crystal  space group  experiment  functional  result
La₄OsI₅  No. 12  -  r²SCAN  density 5.73 g/cm³; cohesive energy 4.41 eV/atom; states at Fermi level 0.57 per eV per atom
Rb₂Tl₈S₅  No. 1  -  PBEsol  density 7.33 g/cm³
Li₉Al₄As₇  No. 216  -  r²SCAN  density 2.87 g/cm³; energy above competing phases 137 meV/atom; cohesive energy 3.05 eV/atom
Rh2Se3  Pbcn  -  r2SCAN+rVV10  density 8.11 g/cm³; cohesive energy 4.47 eV/atom; states at Fermi level 0.064 per eV per atom
Sc₂FeIr₅B₂  No. 127  -  r²SCAN  density 14.11 g/cm³; energy above competing phases -40 meV/atom; cohesive energy 6.89 eV/atom; states at Fermi level 0.24 per eV per atom
Tm₂AlO₄Br  No. 63  -  PBE  density 7.32 g/cm³
MgFe₂F₇  No. 1  -  r2SCAN+U  density 3.81 g/cm³
HfTiSe₄  No. 10  -  r2SCAN+rVV10  density 6.34 g/cm³; energy above competing phases 15 meV/atom; cohesive energy 5.14 eV/atom
Li₂Mn₃B₂O₇  No. 9  -  r²SCAN  density 3.89 g/cm³; cohesive energy 5.45 eV/atom
AgCo₃CrSe₅  No. 160  -  r²SCAN  density 5.72 g/cm³; cohesive energy 3.71 eV/atom; states at Fermi level 0.069 per eV per atom
Ca₂PdBe₃  No. 166  -  r²SCAN  density 3.61 g/cm³; cohesive energy 3.29 eV/atom; states at Fermi level 0.56 per eV per atom
Ca2P2S6  P21/c  -  r²SCAN  density 2.50 g/cm³; cohesive energy 4.11 eV/atom
Tl2Hf(BO3)2  R-3m  -  r2SCAN+rVV10  density 7.67 g/cm³; energy above competing phases -6 meV/atom; cohesive energy 6.24 eV/atom
Ba3InO4F  P-43m  -  r²SCAN  density 5.51 g/cm³; energy above competing phases 63 meV/atom; cohesive energy 5.04 eV/atom
GdMg₈Ru  No. 123  -  r²SCAN  density 3.41 g/cm³; energy above competing phases 44 meV/atom; cohesive energy 2.44 eV/atom; states at Fermi level 0.38 per eV per atom
RbLiHg2Br6  P1  -  r2SCAN+rVV10  density 5.22 g/cm³; cohesive energy 2.34 eV/atom
stannite Cu₂FeSnS₄  -  density = 4.4 g/cm³ (stannite)  r²SCAN  density 4.53 g/cm³; energy above competing phases 20 meV/atom; cohesive energy 3.92 eV/atom
Ra₃FeO₅  No. 72  -  r²SCAN  density 8.01 g/cm³; energy above competing phases -6 meV/atom; cohesive energy 4.98 eV/atom
BaCrFeAs₂  No. 119  -  PBE  density 6.10 g/cm³; energy above competing phases 3 meV/atom; cohesive energy 3.92 eV/atom; states at Fermi level 0.80 per eV per atom
La₄C₂TeCl₂  No. 164  -  r2SCAN+D4  density 5.38 g/cm³
BaSbO₂(OH)₃  No. 1  -  r2SCAN+rVV10  density 5.32 g/cm³; cohesive energy 4.38 eV/atom
K₂MnCrO₄  No. 82  -  PBE  density 3.18 g/cm³; energy above competing phases 73 meV/atom; cohesive energy 4.50 eV/atom
YRh₂Al₃  No. 191  -  r²SCAN  density 6.13 g/cm³; energy above competing phases 54 meV/atom; cohesive energy 5.23 eV/atom; states at Fermi level 0.62 per eV per atom
Cs₄Mn₃Br₁₂  No. 229  -  r2SCAN+U  density 4.33 g/cm³; energy above competing phases 29 meV/atom; states at Fermi level 0.14 per eV per atom